Computed values

Calculations on the band of the antisymmetric C-H stretch of CH3 bonded to N (the higher in wavenumber of 2 such; 4 modes per cell) at the reacting site after the step O-H* + SiMe2(NMe2)2 → O-SiMe(NMe2)2* + CH4 on amorphous SiO2 with 4.1 OH per nm² (1.5 nm² cell) with rev-vdW-DF2 (remark: not checked against measurements; one small patch, and a learned potential made the glass; the product may have lower forms) yield an IR intensity per cell with the field normal to the surface of 5.0 km/mol.